Calculated properties

Q: What does r2SCAN+rVV10 give for Ba₇Bi₃O₂ (I4/mmm, No. 139)?
A: The colour CIELAB (L*) is 64, the colour CIELAB (a*) is -5, the colour CIELAB (b*) is 0.00 and the colour CIELAB (C*) is 5.

Q: What does r²SCAN give for Ti₃Fe₂Ru (P4/mmm, No. 123)?
A: The colour CIELAB (L*) is 80, the colour CIELAB (a*) is 1, the colour CIELAB (b*) is 0.00 and the colour CIELAB (C*) is 1.

Task: estimate the r²SCAN result for Mg₂Pd₃Zn₄ (C2/m, No. 12).
Answer: colour CIELAB (L*) 83, colour CIELAB (a*) 4, colour CIELAB (b*) 6 and colour CIELAB (C*) 7

Q: What does r²SCAN give for Sr3Au2 (P4/mbm)?
A: The colour CIELAB (L*) is 84, the colour CIELAB (a*) is 1, the colour CIELAB (b*) is 9 and the colour CIELAB (C*) is 9.